We ran PBEsol on the (010) surface of TaNbNi in Fddd (6.3 Å film) and found that its surface energy is 2.80 J/m².
When Al$_{3}$Hf$_{2}$Sc in Imma is calculated with PBEsol, the calculated band gap is 0.00 eV.
When the Zn$_{2}$AgHf$_{2}$ (100) surface in P4/mbm (d$_{slab}$ = 10.0 Å) is calculated with optB88-vdW, the work function is 3.92 eV.
When LaTlI in P-3m1 is calculated with LDA, the elastic constant C13 is 15.19 GPa, the elastic constant C33 is 27.07 GPa, the elastic constant C44 is 11.15 GPa and the Poisson's ratio (Hill average) is 0.275.
We ran r2SCAN on a Re substitutional on Si in Ba$_{3}$SiO$_{5}$ in I4/mcm (1/4 substitution) and found that its net spin moment of the cell is 1 μB.
We ran HSE06 on the AlAu$_{2}$Hf (10-10) surface in P6$_{3}$/mmc (d$_{slab}$ = 3.8 Å) and found that its density of states within about 0.2 eV of the Fermi level is 0.878 states/eV per atom.
When a 2D form of Ga$_{2}$SeS is calculated with vdW-DF2, the electron affinity is 4.26 eV.
When the (010) surface of Cd4HgS4Te in Cm (6.3 Å film) is calculated with PBEsol, the ionization potential is 5.60 eV.
When neutral antisite Hf on the Zr sublattice in Zn$_{2}$Ir$_{4}$ZrHf in P4/mmm (32-atom supercell, elemental reference states) is calculated with PBEsol, the defect formation energy is -0.23 eV.
When neutral antisite P on the Ga sublattice (site 6 of 8) in Ga$_{4}$PAs$_{3}$ in P3m1 (calculated in a cell of 48 atoms) is calculated with r2SCAN+D3(BJ), the calculated gap between filled and empty levels is 0.056 eV.
We ran LDA on a (10-10) film of ScCoGe (about 11 Å thick (on the ordered crystal's own axes), with Hf for the outermost Sc) (remark: doubtful) and found that its net moment is 0.00 μB per atom.
We ran HSEsol on a neutral missing Ti atom in Pd$_{9}$Ti$_{2}$Mg in P4/mmm (calculated in a cell of 48 atoms) and found that its density of states within about 0.4 eV of the Fermi level is 0.538 states/eV per atom.